rubidium chromium oxide (RbCr3O8) (C2/m, No. 12)
functional: r²SCAN+U
calculated density: 3.28 g/cc
energy relative to competing phases: -31 meV atom⁻¹

potassium copper palladium oxide (KCu3PdO6) (R-3m, No. 166)
functional: r²SCAN
calculated density: 3.78 g/cc
energy relative to competing phases: 16 meV atom⁻¹
cohesion energy: 3.88 eV/atom
density of states at the Fermi level: 0.21 per eV per atom

cobalt chromium chloride (CoCrCl4) (Fdd2, No. 43)
functional: r²SCAN+U
calculated density: 3.22 g/cc

cubic perovskite CsCdF3
functional: r²SCAN, harmonic
r2SCAN-calculated lowest optical vibrational frequency at Γ (minus sign for imaginary modes): 84 cm-1
max. phonon frequency at q = 0 (r2SCAN, without NAC): 374 cm-1
minimum r2SCAN phonon frequency at cell-doubling zone-boundary points (negative if imaginary): 61 cm-1
r²SCAN minimum phonon frequency (negative if imaginary, otherwise set to 0): 0 cm-1
ω_max (r2SCAN): 469 cm-1
mean vibrational frequency from the r²SCAN functional: 173 cm-1

Cs3PO4 (I-42m, No. 121)
functional: G0W0 with the Bethe-Salpeter equation (from r²SCAN)
remark: estimated for the indirect exciton, with the direct one at 5.56 eV
theoretical optical band gap (G0W0-BSE): 5.43 eV

sodium silver telluride (NaAgTe) (Pnma, No. 62)
functional: HSEsol
total magnetic moment per atom: 0.00 μB/atom

Li2Ni4In2C (P4/mmm)
functional: r²SCAN
calculated density: 6.85 g/cc
energy relative to competing phases: 61 meV atom⁻¹
cohesion energy: 3.91 eV/atom
density of states at the Fermi level: 0.44 per eV per atom

monoclinic ScOF (P21/c)
functional: HSE06
theoretical E_gap: 6.45 eV

α-SnO
functional: r²SCAN+U
calculated density: 6.25 g/cc
measured: density = 6.45 g/cm³ (given as specific gravity)

FeBrF2 (Immm, No. 71)
functional: r²SCAN+U
total magnetic moment per atom: 0.00 μB/atom

calcium hafnium vanadium oxide (Ca2HfVO6) (P2_1/c, No. 14)
functional: r²SCAN+U
theoretical E_gap: 0.90 eV

rhenium fluoride (ReF4) (P2/c, No. 13)
functional: r²SCAN+rVV10
V/N: 13.7 Å^3/atom